| compound | symmetry | system | functional | remark | result |
|---|---|---|---|---|---|
| NbC | Fm-3m | Rh migration by the vacancy mechanism, on C's site, paired with a vacancy of C | r2SCAN | this method missed its lab check | extrinsic diffusion activation energy (fixed vacancy concentration) 2.79 eV |
| Ni | Fm-3m, cubic | freestanding nanowire (growth direction [111], diameter 0.56 nm), temperature 300 K, axial current flow, 14 atoms in the 1D unit cell | RPBE on rescaled PBEsol geometries | not checked against measurements; a lower magnetic state may have been missed | ballistic-limit conductance (chemical potential shift Δμ = -0.2 eV) 3.46 G₀; ballistic-limit conductance (chemical potential shift Δμ = -0.1 eV) 3.09 G₀; ballistic-limit conductance (chemical potential shift Δμ = +0.1 eV) 2.11 G₀; ballistic-limit conductance (chemical potential shift Δμ = +0.2 eV) 2.58 G₀ |